SOGGA gives the (100) facet of tetragonal NpOSe [P4/nmm] (9.5 Å film) a net magnetic moment μ of 1.00 μB/atom.
r2SCAN predicts that rhombohedral CsKO$_{8}$BrCl [R3m] has a theoretical bandgap energy of 4.11 eV.
rigid-ion Morse (force field) predicts that triclinic Mg$_{4}$Zr$_{3}$TiO$_{12}$ [P$\bar{1}$] has a bulk modulus of 177 GPa.
HSE06 predicts that trigonal CoNi$_{2}$Cu$_{2}$ [P$\bar{3}$m1] (remark: doubtful: it includes the strain energy of another functional's geometry) has a heat of formation of 0.04 eV per atom.
PBEsol gives tetragonal Y$_{4}$InGa$_{3}$Al$_{8}$ [I4/mmm] a heat of formation of -0.47 eV per atom.
WC predicts that Cl substituting for O (Cl$_\text{O}$) (site 1 of 3) in high-pressure δ-vanadium pentoxide (10% Cl) has a total spin moment per cell of 1 μB and a largest on-site spin moment of 0.498 μB.
r2SCAN+SOC predicts that orthorhombic Sr$_{3}$PdP$_{4}$ [Immm] has a mean density of states in a window of roughly ±0.2 eV centred on E$_{F}$ of 0.212 states/eV per atom.
BLYP predicts that the (001) facet of B20 nickel monosilicide (4.5 Å film) has a theoretical bandgap energy of 0.00 eV. As measured, bulk NiSi (Pnma) has a band gap of 0 eV (metallic, no gap).
vdW-DF-cx gives the (110) facet of tetragonal Ir$_{2}$Ni [I4/mmm] (9.5 Å film) a surface energy γ of 3.47 J/m².
r2SCAN+SOC gives triclinic In$_{3}$N$_{2}$P [P1] a theoretical occupied-unoccupied gap of 0.000 eV.
PBEsol predicts that a neutral Ge-on-Sn antisite in SnGe11 [R3] (48-atom cell, Sn-rich) has an E$_{f}$ of -0.18 eV.
PBEsol predicts that a (110) surface slab of ScAuZnAl (about 9 Å thick, with Li for the outermost Zn) has a mean density of states in a window of roughly ±0.2 eV centred on E$_{F}$ of 0.584 states/eV per atom.